formula & symmetry & system & theory & result & measured \\
\hline
Sn$_2$ZnO$_3$ & P4/nmm, #129 & at p = 2 GPa & r²SCAN+D3(BJ) & a-axis length 3.830 angstrom; cell length c 13.15 angstrom; volumetric mass density 6.038 g cm⁻³; nearest-neighbor distance averaged over all atoms 2.137 angstrom; minimum first-shell distance around Zn 1.974 angstrom; first-shell Zn bond distance (max.) 1.974 angstrom & - \\
Rb$_3$NbSe$_4$ & I$\bar{4}$2m, #121 & - & DFT (PBE) & a-axis length 7.371 angstrom; cell length c 13.74 angstrom; volumetric mass density 2.958 g cm⁻³; nearest-neighbor distance averaged over all atoms 2.793 angstrom & - \\
molybdic anhydride & Cmcm, #63 & +1.2% uniaxial strain parallel to [001] & rev-vdW-DF2 & a-axis length 3.763 angstrom; unit-cell edge length b 14.26 angstrom; cell length c 3.793 angstrom; volumetric mass density 4.697 g cm⁻³; nearest-neighbor distance averaged over all atoms 1.805 angstrom; minimum first-shell distance around Mo 1.679 angstrom & unstrained MoO3 (orthorhombic, Pnma): density 4.6 g/cm³ \\
NbSe$_2$F & Amm2, #38 & - & DFT (PBEsol) & a-axis length 4.105 angstrom; unit-cell edge length b 9.919 angstrom; cell length c 10.44 angstrom; volumetric mass density 4.215 g cm⁻³; nearest-neighbor distance averaged over all atoms 2.227 angstrom & - \\